Computed values

According to PBE+U, monoclinic Au2 Co1 Ge1 O4 in Pc has a V/N of 15.7 A^3/atom.